At the r2SCAN meta-GGA level, a complex of a tantalum substitutional on hafnium and a gallium substitutional on hafnium in hafnium zirconate [Pc, #7] (polar orthorhombic phase, Hf and Zr in alternate (001) planes, charge 0) (remark: such values missed their lab check) shows an initial-state O 1s binding-energy shift from the perfect crystal (one atom 1.1 Å from the defect's centre) of 0.08 eV, an initial-state O 1s binding-energy shift from the perfect crystal (one atom 1.5 Å from the defect's centre) of 0.00 eV, an initial-state O 1s binding-energy shift from the perfect crystal (one atom 2.4 Å from the defect's centre) of 0.16 eV, an initial-state O 1s binding-energy shift from the perfect crystal (one atom 2.5 Å from the defect's centre) of -0.16 eV, an initial-state O 1s binding-energy shift from the perfect crystal (one atom 2.8 Å from the defect's centre) of 0.03 eV and an initial-state O 1s binding-energy shift from the perfect crystal (one atom 2.9 Å from the defect's centre, the lower in value of 2 sorts there) of -0.21 eV.

According to r2SCAN meta-GGA, a complex of a tantalum substitutional on hafnium and an indium substitutional on hafnium in m-hafnium(IV) oxide (charge 0) (remark: such values missed their lab check) has an initial-state O 1s binding-energy shift from the perfect crystal (one atom 1.2 Å from the defect's centre) of 0.21 eV, an initial-state O 1s binding-energy shift from the perfect crystal (one atom 1.3 Å from the defect's centre) of 0.25 eV, an initial-state O 1s binding-energy shift from the perfect crystal (one atom 2.4 Å from the defect's centre) of 0.56 eV, an initial-state O 1s binding-energy shift from the perfect crystal (one atom 2.6 Å from the defect's centre, the lower in value of 2 sorts there) of -0.24 eV, an initial-state O 1s binding-energy shift from the perfect crystal (one atom 2.6 Å from the defect's centre, the higher in value of 2 sorts there) of 0.10 eV and an initial-state O 1s binding-energy shift from the perfect crystal (one atom 2.7 Å from the defect's centre) of -0.08 eV.

At the r2SCAN meta-GGA level, a complex of a silicon substitutional on zirconium and a germanium substitutional on zirconium in monoclinic zirconium(IV) oxide [P2₁/c, #14] (charge 0) (remark: such values missed their lab check) shows an initial-state O 1s binding-energy shift from the perfect crystal (one atom 1.4 Å from the defect's centre) of -0.04 eV, an initial-state O 1s binding-energy shift from the perfect crystal (one atom 1.9 Å from the defect's centre) of 0.28 eV, an initial-state O 1s binding-energy shift from the perfect crystal (one atom 2.0 Å from the defect's centre) of 0.48 eV, an initial-state O 1s binding-energy shift from the perfect crystal (one atom 2.3 Å from the defect's centre) of 0.28 eV, an initial-state O 1s binding-energy shift from the perfect crystal (one atom 2.6 Å from the defect's centre) of 0.23 eV and an initial-state O 1s binding-energy shift from the perfect crystal (one atom 2.9 Å from the defect's centre, the lower in value of 2 sorts there) of 0.24 eV.